Computed values

We ran HISS on calcium carbide-II [C2/c] and found that its computed band-gap energy is 3.8 eV.